Simulation summary

With r²SCAN, we obtain for the point defect Pd_Sr in cubic strontium titanium oxide (Pm-3m, #221) a distance from the Pd atom to its nearest neighbour, O (charge +2) of 1.91 Å, a displacement of the Pd atom from the lattice site (charge +2) of 1.00 Å, a distance from the Pd atom to its nearest neighbour, O (charge +1) of 2.07 Å, a displacement of the Pd atom from the lattice site (charge +1) of 0.93 Å, a distance from the Pd atom to its nearest neighbour, O (charge 0) of 2.03 Å and a displacement of the Pd atom from the lattice site (charge 0) of 1.43 Å.